1. Sc2In4O9 [P-3c1], Mg on Sc's site: r2SCAN with HSE06 band edges (remark: further charges may be stable) emission width at 300 K (electron capture at charge 0) 0.62 eV